Compound; Space group; Case; Method; Remark; Result
yttrium nickel silicide Y₂Ni₂Si; No. 12; -; PET-OMat-S (machine-learned potential); -; mean atomic volume 18.0 A^3/atom
Pu-Pd-In compound Pu₂Pd₂In; No. 127; -; HSE06; not the ground state; net spin moment 2.12 μ_B/atom
tantalum platinum silicide TaPtSi; No. 62; -; vdW-DF3-opt1; -; density of states N(E) averaged over approximately E_F ± 0.4 eV 0.521 states/eV per atom
K2SCl4Br2; I4/m; -; r2SCAN; -; directionally averaged hole effective mass (harmonic mean) 1.484 m0
yttrium platinum palladium boride Y₂Pt₂Pd₄B; No. 139; point defect Va_{B}[0], 36-atom cell, from the pure elements; r²SCAN+rVV10; -; defect formation energy -0.12 eV
scandium copper germanide ScCuGe; No. 157; point defect Sn_{Ge} (next to 3 Cu and 6 Sc), 1 in 9; rMS-RPBEl; -; density of states N(E) averaged over approximately E_F ± 0.4 eV 0.221 states/eV per atom
ordered GaP₀.₅As₀.₂₅Sb₀.₂₅; No. 6; point defect Si_{As}, 1 in 4; rVV10; doubtful: it includes the strain energy of another functional's geometry; energy of substitution 0.82 eV
chalcopyrite AgAlSe₂; No. 122; -; AM05; doubtful: it includes the strain energy of another functional's geometry; formation enthalpy -0.55 eV per atom
YCuZn; P-62m; (10-10) surface, 6.1 Å film; r2SCAN; -; "mean distance to the closest neighbouring atom 2.637 angstrom; film thickness (nucleus to nucleus) 4.757 angstrom; smallest interatomic separation 2.539 angstrom"
ordered PbS₀.₁₂₅Se₀.₃₇₅Te₀.₅; No. 166; point defect Va_{Pb}[0] (next to 3 Se and 3 Te), 32-atom cell, from the pure elements; r2SCAN; -; defect formation energy 2.36 eV
Mn-Fe-Pt-Ni compound Mn₄FePtNi₄; No. 99; (1 1 0) surface, 6.1 Å film; r2SCAN; -; electron work function 4.55 eV
niobium gold aluminum carbide Nb₄AuAlC₂; No. 187; (112̄0) surface, 7.8 Å film; WC; doubtful: it includes the strain energy of another functional's geometry; surface energy γ 2.85 J/m²